First-principles data

| Formula | System | Functional | Remark | Highest overall climb for the wall to pass the defect (easier direction) [eV] | Highest overall climb for the wall to pass the defect (harder direction) [eV] |
|---|---|---|---|---|---|
| Y in place of Hf paired with a vacancy of O at the 180° domain wall on (010) in polar orthorhombic (Pca21) HfO2 | with the tetragonal pattern kept and the polar layers in register, charge +1, defect at (0, 0, 0) and (-0.25, -0.25, 0.25) of the non-polar parent's cell, 3-fold O site, one defect per 53 Å² of wall, wall moving with oxygen staying in its cation tetrahedron | r2SCAN+rVV10 | not checked against measurements; the wall slides freely from some places; only estimated from the clean wall's barrier; uncorrected for its images' field, which can attract the wall | 1.515 | 1.624 |
| V_Al–O_N defect pair at the 180° domain wall on the (11-20) plane of wurtzite AlN | armchair inversion DW, two-site defect carrying charge -2 at (0.333, 0.667, 0) and (-0.333, 0.333, 0) in the high-symmetry nonpolar cell, 1 per 107 Å² of DW, motion in the flat-wall approximation | PBEsol on r2SCAN+rVV10 geometries | not checked against measurements; uncorrected for its images' field, which can attract the wall | 2.299 | 2.367 |
| Al_Hf + V_O complex at the (010)-plane 180° domain wall in Pca2₁ orthorhombic Hf0.5Zr0.5O2 | tetragonal pattern: kept, polar layers: in register, cation order: alternating planes along c, defect charge: +1, positions in nonpolar parent cell: (0, 0, 0) and (0.25, -0.25, -0.25), O site coordination: 3, wall area per defect: 53 Å², wall motion path: O stays in its cation tetrahedron | r2SCAN+rVV10 | not checked against measurements; the wall slides freely from some places; uncorrected for its images' field, which can attract the wall | 0.419 | 0.559 |
| Ta in place of Hf paired with N in place of O at the 180° domain wall on (010) in polar orthorhombic (Pca21) Hf0.5Zr0.5O2 | tetragonal pattern: kept, polar layers: in register, cation order: alternating planes along c, defect charge: 0, positions in nonpolar parent cell: (0, 0, 0) and (0.25, -0.25, 0.25), O site coordination: 3, wall area per defect: 53 Å², wall motion path: O stays in its cation tetrahedron | HSE06 on r2SCAN+rVV10 geometries | not checked against measurements; the wall slides freely from some places | 0.278 | 0.689 |